formula & system & functional & remark & surface energy σ (mean of both faces, relative to the crystal and free HF and H2O at 0 K) [J m-2] & relative energy ΔE with the bulk m-phase (P21/c) and isolated HF and H₂O at 0 K as reference states [meV per cation] & ΔE_bulk of the parent phase relative to the m-phase (P21/c) [meV per cation] & reaction energy ΔEr of the pristine film with HF, releasing H₂O, per O replaced by 2 F (negative if favourable) [eV] & IP − IP_bare (each from the bulk valence band edge and averaged over both faces) [eV] \\
\hline
freestanding (100)-oriented antipolar Pbca HfO₂ thin film with a thickness of 6 cation layers & Miller indices refer to a 10.0 × 5.2 × 5.0 Å cell, 1 O per 26 Å² cell on each surface replaced by 2 F each & one-shot HSE06 on r2SCAN+rVV10 orbitals and geometries & not checked against measurements & 0.43 & 174.7 & 56.9 & -2.506 & 1.23 \\